| Formula | Space group | Case | Functional | Electron effective mass [m_e] |
|---|---|---|---|---|
| monoclinic AlInCu₂O₄ | P2/m | at 4.5 GPa | PBEsol+D3(BJ) | 0.57 |
| ferroelectric LiTaO3 | R3c | +1.12% shear strain between [0001] and [11-20] | DFT (r2SCAN) | 1.03 |